First-principles data

formula & space group & system & method & remark & calculated VBM–CBM gap [eV] \\
\hline
BaSrTi$_{2}$Sn$_{4}$O$_{12}$ & No. 107 & (001) biaxial strain, ε$_{∥}$ = +2%, ε$_{⊥}$ = 0 & DFT-HSE06 & - & 2.46 \\
Zr$_{2}$PtS$_{4}$Se$_{2}$ & No. 8 & - & HSE06+D3(BJ) & - & 1.48 \\
HfIn2F8 & C2/m & - & DFT-HSE06 & - & 4.65 \\
Ta$_{3}$NbRu$_{4}$ & No. 139 & - & DFT (LDA) & - & 0.00 \\
lutetium nickelate & No. 62 & shear strain of +2.25% between the [010] and [100] directions & DFT-HSE06 & - & 0.00 \\
Pb$_{5}$Si$_{10}$C & No. 156 & - & DFT-r2SCAN & - & 0.00 \\
GdCoPb$_{5}$ & No. 123 & biaxial ε$_{∥}$ = +2%, (001) plane & DFT-r2SCAN & - & 0.00 \\
FeMg$_{6}$Ge$_{2}$ & No. 189 & biaxial ε$_{∥}$ = -1.5%, (11$\bar{2}$0) plane & DFT-HSE06 & - & 0.00 \\
CsTmO$_{2}$ & No. 166 & - & AM05+U & - & 0.00 \\
K$_{3}$AsP$_{2}$ & No. 15 & [100] axis strained by +1.6%, remaining dimensions unchanged & DD-r2SCANH & - & 1.49 \\
pseudowollastonite-type strontium metasilicate & - & biaxial ε$_{∥}$ = -1%, (010) plane & PBE0 & - & 7.18 \\
GaSCl & Amm2 & +0.75% biaxial strain in the (001) plane & HSE06+D3 & - & 3.83 \\
Au$_{15}$AgSn$_{4}$ & No. 123 & - & HISS & - & 0.00 \\
C8H6CrSe4 & P-1 & - & rVV10 & - & 1.47 \\
BaSr$_{2}$O$_{3}$ & No. 15 & - & RS-DDH+SOC & - & 4.99 \\
Ti$_{3}$SSe$_{5}$ & No. 8 & - & rev-vdW-DF2 & - & 0.00 \\
Mg$_{2}$CdBN$_{3}$ & No. 194 & - & DFT-r2SCAN & doubtful: so small a gap may close between the k-points & 0.08 \\
chlorine & No. 64 & - & GW (G₀W₀@PBE) & - & 4.85 \\
MnAuIn & No. 107 & - & DFT (LDA) & - & 0.00 \\
AgH$_{2}$OCl & No. 51 & biaxial ε$_{∥}$ = -2%, (001) plane & DD-r2SCANH & - & 4.31 \\
SrCaMg$_{2}$Ag$_{4}$ & No. 25 & biaxial ε$_{∥}$ = +1.2%, (010) plane & DFT-PBEsol & - & 0.00 \\
Ti$_{3}$InN & No. 221 & - & HSEsol & - & 0.00 \\
Rb$_{6}$O$_{2}$ClBr & No. 65 & - & DFT-HSE06 & - & 1.74 \\
Eu$_{4}$MgIn$_{3}$ & No. 166 & same cell size and shape as Ca$_{4}$MgIn$_{3}$ & DFT-HSE06 & - & 0.00 \\